First-principles data

crystal; space group; system; measured; functional; remark; result
cubic Cs2AgTlF6; Fm-3m; In substituting for Tl, 1 out of 4; -; RS-DDH; doubtful; calculated widest gap near the Fermi level 3.266 eV
platinum disulfide (PtS2); -; two-dimensional crystal; -; PBEsol+U+SOC; -; "calculated widest gap near the Fermi level 1.728 eV; calculated gap between filled and empty levels 1.728 eV"
monoclinic Zn6SSe2Te3; Cm; neutral antisite S on the Te sublattice (site 2 of 3), 24-atom simulation cell; -; r2SCANh; -; "calculated widest gap near the Fermi level 1.560 eV; calculated gap between filled and empty levels 1.560 eV"
rhombohedral Ga4AlP3As2; R3m; Si substituting for Ga (site 1 of 4), 1 out of 16; -; r²SCAN; -; "calculated widest gap near the Fermi level 1.291 eV; calculated gap between filled and empty levels 0.000 eV"
monoclinic Sn3PtS4Se4; Pm; -; -; DD-r2SCANH; -; "calculated widest gap near the Fermi level 1.437 eV; calculated gap between filled and empty levels 1.437 eV"
tetragonal SrCu2O2; I41/amd; Rb substituting for Sr, 1 out of 6; undoped SrCu2O2 (tetragonal, I41/amd): optical gap 3.3 eV (direct, approximate); HSE06; -; "calculated widest gap near the Fermi level 2.265 eV; calculated gap between filled and empty levels 0.702 eV; net spin moment of the cell 1 μB; largest spin moment on one atom 0.195 μB"
rhombohedral IrAlF6; R-3; neutral Ir vacancy, 32-atom simulation cell; -; LDA; doubtful; calculated widest gap near the Fermi level 1.737 eV
trigonal Ca2PbI6; P-31m; neutral O interstitial, 27-atom simulation cell; -; HSE03; -; "calculated widest gap near the Fermi level 2.857 eV; calculated gap between filled and empty levels 2.857 eV"